Calculated properties

DFT-r2SCAN run on GaAl₂Sb₃ (I4̄m2) finished: bulk modulus = 55 GPa